(101) surface of α-cristobalite SiO$_2$ with a single-silanol density of 4.9 nm⁻², etch step (*O)2SiF2 + HCl(g) + NH3(g) → (*O)SiClF2 + *OH + NH3(g) (HCl breaking the Si-O back bond, with NH3 as the proton's relay; once the site has reacted with 1 HF), 1.63 nm² cell | RPBE//r2SCAN+rVV10 (remark: r2SCAN+rVV10 missed its lab check on barriers; a higher saddle may lie on the way; the saddle covers only a later part of the step; the saddle covers only part of the step) | activation energy of the reverse reaction starting from the adsorbed products 0.12 eV
Si-Si bond breaking in SiF$_2$-Si by OH⁻/N(CH$_3$)$_4$⁺ in water, edge site, ten-atom Si cage with H termination, (100)-face cluster model, 3 further explicit waters, etchant at 1 mol/L, its parts already together, associative path | r2SCAN-D4/SMD//B3LYP-D4 (remark: this method missed its lab check; rough, as its top isn't a saddle) | activation free energy at 25 °C (largest rise from the reactants or any earlier minimum) 38.2 kJ mol⁻¹ | decadic logarithm of the Eyring–Polanyi rate per bond in s⁻¹ at 25 °C with the pre-formed etchant complex at 1 mol dm⁻³ 6.1
N vacancy with 2 H atoms added near the interface between Si$_3$N$_4$ and Si(001), 0.3 Å into the amorphous Si3N4 from interface 1 | HSE06 hybrid DFT (remark: one site in one model; a nearby site is lower; a lower state of another sort isn't counted; not checked against measurements) | binding energy (positive if bound) relative to 2 separate atoms of interstitial H 4.3 Å into the amorphous Si3N4 (Fermi level at the VBM of Si) 2.56 eV
amorphous gallium zinc oxide with an atomic Ga:Zn ratio of 5:1, O atom (bonded to 2 Ga and 1 Zn; 2.68 Å from the defect) at interstitial H (charge -1; as a hydroxyl; nearest metals Ga at 2.4 Å, Ga at 2.6 Å, Zn at 2.6 Å, Ga at 2.7 Å and Zn at 2.9 Å) | HSE06 on r2SCAN geometries (remark: such values missed their lab check; a learned potential made the glass; metals trap two of the electrons; includes a lasting rearrangement of the glass; the sign means little, as η is near 1) | electric quadrupole coupling constant C_Q of the O-17 nucleus 5.05 MHz
adsorbate-free In$_2$O$_3$(111) in the bixbyite structure, surface In atom (bonded to 5 O, and to S of the adsorbate; 0.8 Å below the adsorbate-free surface's top heavy atom; one of 2 alike) beside reacted H2S (split into SH (on In) and H (on O)), coverage 0.56 per nm² | r2SCAN ΔSCF on r2SCAN+rVV10 geometries (remark: its lab check passed, but had no case like this; other products may be lower) | indium 3d5/2 core-electron binding energy shift (ΔCEBE) from the same level in the substrate 0.12 eV | In 3d5/2 XPS shift due to initial-state effects, measured from the substrate's own peak 0.04 eV | In 3d5/2 core-level shift from the substrate line (final-state part only) 0.08 eV
ordered Mg$_{0.125}$Zn$_{0.875}$Se (F$\bar{4}$3m), Ti atom occupying a Zn lattice site, an ordered alloy, on the 4b site with 4 Se neighbours at a mean 2.47 Å | DD-RSH-CAM (remark: less sure for a partly filled d or f shell; this method missed its lab check) | (2+/+) CTL above the VBM 0.33 eV | (2+/+) CTL below the CBM 2.87 eV | (+/0) CTL above the VBM 1.61 eV | (+/0) CTL below the CBM 1.59 eV
polar orthorhombic hafnium oxide (Pca2$_1$), Ti atom occupying a Hf lattice site, charge +1, spin 1/2, about C1 symmetry, nucleus: Hf with 7 O at 2.09 to 2.23 Å, 2.13 Å from the atom with the most spin | HSE06 hybrid DFT (remark: hardly checked against measurements for such a metal; a lower, rearranged state exists; the electron may be partly the host's own; the isotropic part lacks core polarization) | ¹⁷⁷Hf Fermi contact hyperfine interaction -16.6 MHz | ¹⁷⁷Hf anisotropic hyperfine parameter b (A∥ = a + 2b) -0.54 MHz
(001)-oriented polar orthorhombic Hf$_{0.5}$Zr$_{0.5}$O$_2$ (space group Pca2_1) between short-circuited nitrogen-terminated TiN(111) electrodes, 8 cation planes thick, ordered alloy, rock-salt TiN strained to fit the film, abrupt single-domain model, polarization counted from cubic fluorite, with 1/2 H added for each outermost cation at its top interface, polarized toward the top interface | RPBE on r2SCAN+rVV10 geometries (remark: not checked against measurements; an electrode reconstructed; an electrode reconstructed in the reference capacitor; includes any change in the interface's reconstruction) | hydrogenation energy of the interface relative to the stoichiometric one, referenced to H$_2$ at 0 K, uncorrected -0.33 eV per H added
SiF adsorbate on the silicon-terminated (10$\bar{1}$2) face of NbSi$_2$ already covered by 13.7 additional silicon atoms per square nanometer, 1.53 nm² cell | r2SCAN+rVV10//rev-vdW-DF2 (remark: the same calculation in rev-vdW-DF2 missed its lab check on clean surfaces; the surface itself rearranges; the layer has a lower arrangement that the search missed) | ΔE$_f$ (vs. HF(g), SiH$_4$(g), H$_2$(g)) -1.56 eV | shift in adsorption energy vs. the clean surface (positive if weaker) 0.37 eV
the reaction SiH3Cl* → SiH2Cl* + H* on Ni/Si-terminated NiSi(111) precovered with 1.3 iPr-amd per nm², 1.54 nm² cell, iPr-amd: N,N'-diisopropylacetamidinate | rev-vdW-DF2 (remark: this method missed its lab check on clean surfaces' barriers; an adsorbed state may be short-lived; getting through the layer probably has a higher barrier; no saddle, as the path falls straight to the products) | top of the proposed energy profile, referenced to the adsorbed reactant 0.17 eV
nitrogen on the oxygen site near the Al$_2$O$_3$/Al$_{0.25}$Ga$_{0.75}$N(0001) interface, 1.0 Å into the amorphous Al2O3 from interface 1, the Ga face, (0001), of Al0.25Ga0.75N against Al2O3, at a site bonded to 2 Al + 1 Ga | HISS (remark: one site in one model; a nearby site is lower; a lower state of another sort isn't counted; includes a wider rearrangement of the stack; not converged with the cell's size; the same calculation in HSE06 missed its lab check) | trap energy E$_T$ − E$_V$ for the +4/+3 transition, with respect to the Al$_{0.25}$Ga$_{0.75}$N valence band 0.80 eV | trap energy E$_T$ − E$_V$ for the +3/+2 transition, with respect to the Al$_{0.25}$Ga$_{0.75}$N valence band 1.04 eV
amorphous indium gallium zinc oxide with an atomic ratio of In:Ga:Zn = 1:1:2, O atom (bonded to 1 In and 2 Zn; 1.56 Å from the defect) at interstitial H (charge -1; as a hydroxyl; nearest metals Zn at 2.2 Å, In at 2.4 Å, Zn at 2.4 Å, Zn at 2.7 Å and Zn at 3.0 Å) | r2SCAN meta-GGA (remark: not checked against measurements; a learned potential made the glass; it may ionize in a larger cell; metals trap two of the electrons, and in HSE06 such forms are almost never as stable as charge +1; without the cell's charged background, about 0.2 eV higher per unit of positive charge; with the core hole its sign may differ) | O 1s XPS binding energy shift (initial-state approximation) referenced to the mean of all O sites in the defect-free film -0.64 eV | initial-state O 1s core-level binding energy shift relative to the same atom in the defect-free structure -0.09 eV
amorphous In-Ga-Zn oxide (In:Ga:Zn = 1:3:2), In atom (bonded to 5 O; 3.37 Å from the defect) at an O vacancy (charge 0; the missing O was bonded to 1 In and 2 Zn; nearest metals Zn at 1.8 Å, In at 1.8 Å, Zn at 1.8 Å, In at 3.4 Å and In at 3.4 Å) | HSE06 on r2SCAN geometries (remark: such values missed their lab check, which had only other elements; a learned potential made the glass) | C_Q(¹¹⁵In) -235 MHz
RuH$_2$(PF$_3$)$_4$* → RuH$_2$(PF$_3$)$_3$* + PF$_3$* on Al-terminated RuAl(100) with 14.9 preadsorbed Al atoms/nm², 1.61 nm² cell | optB88-vdW//rev-vdW-DF2 (remark: the same calculation in rev-vdW-DF2 missed its lab check on clean surfaces' barriers; the layer is metastable; the clean surface's value is doubtful) | difference in gas-referenced transition-state energy between the covered and clean surfaces (covered − clean) 0.88 eV
adsorbate-free Co (0001) facet, reacted CF2 (split into CF (on Co) and F (on Co)), coverage 1.19 per nm² | r2SCAN on r2SCAN+rVV10 geometries (remark: other products may be lower) | work function after adsorption 5.28 eV
isolated slab with 6 metal-atom layers built from bulk ferroelectric Pca21 HfO$_2$ in the (100) orientation, polar axis c, 1×2 cell, bare, doped with 1 La for Hf and 1 F for O per 51 Å² cell, dopants in the outermost cation layer | one-shot HSE06 on r2SCAN+rVV10 orbitals and geometries (remark: not checked against measurements; the doped film is only metastable; the k-mesh can miss a band edge) | ionisation potential of the dopant-side surface 7.43 eV | ionization energy at the surface far from the dopants 8.44 eV | surface electron affinity on the side of the slab closer to the dopants 1.88 eV | far-side electron affinity 2.90 eV | calculated bandgap energy (counting any surface states) 5.5 eV